Computed values

Formula, Symmetry, Case, Method, Remark, Result, observed
K2CuBr3, "Pnma, no. 62", "v_Br^{×} (site 1 of 3), 48-atom simulation cell, with respect to the elemental phases", optB88-vdW, doubtful: it includes the strain energy of another functional's geometry, ΔEf 4.4 eV, -
SrCa2N2, "P-3m1, no. 164", "(11-20) facet, 9.8 Å thick", r²SCAN, -, calculated smallest valence-to-conduction band gap at the same k-point 0.983 eV, -
orthorhombic Ba2SiO4, -, "Cr_Si, sublattice concentration 1/4", PBEsol+DMFT, -, largest long-lived d-shell local moment in the paramagnetic state 1.840 Bohr magnetons; maximum equal-time d-shell moment 2.215 Bohr magnetons, -
ZrIr2Ni, P4/mmm, "Ag substituting for Ni, 1 in 8", MS-B86bl, -, density of states N(E) averaged over approximately EF ± 0.4 eV 0.757 states/eV per atom, -
NbIr, "Pmma, no. 51", "(001) facet, 14.5 Å thick", GGA-PBEsol, -, work function φ 4.5 eV, -
ScNi4Ga, F-43m, "Au substituting for Ni, 1 in 16", vdW-DF-cx, -, density of states N(E) averaged over approximately EF ± 0.4 eV 0.771 states/eV per atom, -
Mg2FeTaO6, R3, -, r²SCAN, not the ground state, ΔEf -2.7 eV per atom, -
Co3Ag3Cu, "R3m, no. 160", -, r²SCAN, -, density of states N(E) averaged over approximately EF ± 0.2 eV 0.507 states/eV per atom; spin polarization around the Fermi energy -48.24 %; largest local magnetic moment (spin contribution) 2.061 Bohr magnetons, -
TiTe4, "P4/mcc, no. 124", -, MACE-MPA-0 (machine-learned potential), -, c44 17.30 GPa; νH 0.223; longitudinal sound speed in the polycrystalline material 3.186 km s⁻¹; vt (polycrystal) 1.903 km s⁻¹; ΘD (elastic) 202.2 K, -
Ag3Cu2Al2, "R3m, no. 160", -, PET-MAD-S 1.6 (machine-learned potential), without LO-TO splitting, maximum zone-center phonon frequency (no LO-TO splitting) 300 cm⁻¹, -
ordered PtTeSe1.5S2.5, "P1, no. 1", -, HSE, doubtful: it includes the strain energy of another functional's geometry, alloy formation enthalpy from the C2/m parent compounds PtTeSe4 and PtTeS4 -0.135 meV atom⁻¹, -
ZnSiO3, "R3c, no. 161", -, LDA, doubtful: it includes the strain energy of another functional's geometry, ΔEf -2.6 eV per atom, "ZnSiO3 (orthorhombic, Pbca): formation enthalpy = -1232 kJ/mol"